Computed values

| formula | space group | functional | remark | mixing energy relative to WO2F2 and MoO2F2 in the Cmcm structure [meV/atom] |
|---|---|---|---|---|
| Mo3WO8F8 | No. 44 | PET-OMAD-S (machine-learned potential) | doubtful: it includes the strain energy of another functional's geometry | 2.965 |
| MoWO4F4 | No. 12 | HSE06 | doubtful: it includes the strain energy of another functional's geometry | 6.459 |